We ran DFT-r2SCAN on Ba3Hg3Sb4 (I-43d) and found that its ρ is 7.67 g cm⁻³, its signed distance to the hull of all other phases (positive above) is 36 meV per atom and its E_coh is 2.53 eV per atom.

We ran r2SCAN+U on Ba2CuTaO6 (Fm-3m) and found that its ρ is 7.78 g cm⁻³ and its signed distance to the hull of all other phases (positive above) is 52 meV per atom.

We ran DFT-r2SCAN on Tl2HfSi3O9 (P63/m) and found that its ρ is 6.24 g cm⁻³, its signed distance to the hull of all other phases (positive above) is -20 meV per atom and its E_coh is 6.13 eV per atom.

We ran r2SCAN+rVV10 on RbXeF5 (Pnma) and found that its ρ is 4.43 g cm⁻³ and its E_coh is 2.25 eV per atom.

When CaCoO3 (Imma) is calculated with DFT-r2SCAN, the ρ is 4.76 g cm⁻³, the signed distance to the hull of all other phases (positive above) is 85 meV per atom, the E_coh is 5.01 eV per atom and the Fermi-level density of states is 0.29 per eV per atom.

We ran r2SCAN+U on TlCu3O2 (C2/m) and found that its ρ is 7.34 g cm⁻³ and its signed distance to the hull of all other phases (positive above) is 27 meV per atom.

When Pd3SnO8 (P2) is calculated with DFT-r2SCAN, the ρ is 7.23 g cm⁻³, the signed distance to the hull of all other phases (positive above) is 47 meV per atom and the E_coh is 3.95 eV per atom.

We ran DFT-r2SCAN on In2Ga2GeO5N2 (P6_3mc) and found that its ρ is 6.65 g cm⁻³, its signed distance to the hull of all other phases (positive above) is 52 meV per atom and its E_coh is 4.58 eV per atom.

When bismuth pyrotitanate (I-42d) is calculated with r2SCAN+rVV10, the ρ is 7.43 g cm⁻³, the signed distance to the hull of all other phases (positive above) is 27 meV per atom and the E_coh is 5.64 eV per atom.

When KGaV2O7 (P2_1/c) is calculated with r2SCAN+U, the ρ is 3.52 g cm⁻³ and the signed distance to the hull of all other phases (positive above) is 1 meV per atom.

We ran DFT-r2SCAN on CuMgS2 (R3m) and found that its ρ is 3.16 g cm⁻³, its signed distance to the hull of all other phases (positive above) is 131 meV per atom, its E_coh is 3.73 eV per atom and its Fermi-level density of states is 0.58 per eV per atom.

We ran DFT-r2SCAN on Mn3Fe3GaSiB (P-6) and found that its ρ is 6.99 g cm⁻³, its signed distance to the hull of all other phases (positive above) is 39 meV per atom, its E_coh is 4.40 eV per atom and its Fermi-level density of states is 0.53 per eV per atom.

When Ti5ZnB4N (Pmmm) is calculated with DFT-r2SCAN, the ρ is 5.13 g cm⁻³, the signed distance to the hull of all other phases (positive above) is 20 meV per atom, the E_coh is 6.00 eV per atom and the Fermi-level density of states is 0.33 per eV per atom.

We ran r2SCAN+U on beta-stannous tungstate and found that its ρ is 6.09 g cm⁻³.

When BeGeN2 (I-42d) is calculated with r2SCAN+rVV10, the ρ is 4.98 g cm⁻³, the signed distance to the hull of all other phases (positive above) is -169 meV per atom and the E_coh is 5.21 eV per atom.

When BaCaMg4Bi4 (P-3m1) is calculated with DFT-r2SCAN, the ρ is 5.73 g cm⁻³, the signed distance to the hull of all other phases (positive above) is 3 meV per atom and the E_coh is 2.76 eV per atom.

When Y2MnTe7 (Cmcm) is calculated with r2SCAN+rVV10, the ρ is 6.16 g cm⁻³.

When BaAg2SnSe4 (I222) is calculated with DFT-r2SCAN, the ρ is 5.71 g cm⁻³, the signed distance to the hull of all other phases (positive above) is -34 meV per atom and the E_coh is 3.51 eV per atom. As measured, it has a density of 5.88 g/cm³ (orthorhombic, calculated from X-ray cell).

When Hg4SiSe6 (C222) is calculated with r2SCAN+rVV10, the ρ is 7.06 g cm⁻³, the signed distance to the hull of all other phases (positive above) is 25 meV per atom and the E_coh is 2.47 eV per atom.

We ran DFT-r2SCAN on Li5AsO5 (C2/m) and found that its ρ is 3.32 g cm⁻³, its signed distance to the hull of all other phases (positive above) is 102 meV per atom and its E_coh is 4.23 eV per atom.

We ran r2SCAN+rVV10 on Li6Zn2In4Ga8Se12S5 (P-3m1) and found that its ρ is 4.50 g cm⁻³, its signed distance to the hull of all other phases (positive above) is 50 meV per atom and its E_coh is 3.44 eV per atom.

When Sc6SiS5 (C2/m) is calculated with DFT-r2SCAN, the ρ is 3.48 g cm⁻³, the signed distance to the hull of all other phases (positive above) is 3 meV per atom, the E_coh is 5.55 eV per atom and the Fermi-level density of states is 0.42 per eV per atom.

We ran r2SCAN+rVV10 on Pt2SiS6 (C2/m) and found that its ρ is 5.85 g cm⁻³, its signed distance to the hull of all other phases (positive above) is 25 meV per atom and its E_coh is 4.49 eV per atom.

We ran r2SCAN+U on CaMoO3 (Pnma) and found that its ρ is 5.10 g cm⁻³ and its signed distance to the hull of all other phases (positive above) is 6 meV per atom. As measured, it has a density of 5.171 g/cm³ (perovskite type, X-ray cell volume).